{"formula": "Mo", "sg": "No. 229", "case": "periodically ordered alloy containing 1 Mg_Mo per 16 Mo lattice sites, Mo15Mg cell in Pm-3m, no net charge, uniaxial-stress tension in [100], other stress components zero", "xc": "r²SCAN", "transverse strain perpendicular to the loading direction and to [010] at 1% tensile strain [%]": -0.3, "transverse strain perpendicular to the loading direction and to [010] at 2.5% tensile strain [%]": -0.7, "transverse strain perpendicular to the loading direction and to [010] at 5% tensile strain [%]": -1.3, "transverse strain perpendicular to the loading direction and to [010] at 7.5% tensile strain [%]": -1.9, "transverse strain perpendicular to the loading direction and to [010] at 10% tensile strain [%]": -2.6, "transverse strain perpendicular to the loading direction and to [010] at 12.5% tensile strain [%]": -3.4}